First-principles data

According to rev-vdW-DF2, AlCl3 on an otherwise clean Ir(111) surface (non-dissociative adsorption, θ = 0.98 nm⁻²) has a shortest adsorbate–surface Al–Ir distance of 2.45 Å.